Q: What does HSE give for W-on-Ga substitutional defect near the amorphous Al₂O₃/amorphous InGa₃Zn₂O₈ heterointerface (0.6 Å from interface 1 in a-InGa₃Zn₂O₈, coordinated by 4 O) (remark: one site in one model; this method missed its lab check)?
A: The isotropic W-183 hyperfine coupling of the atom with the most spin (charge state +2) is 604.7 MHz.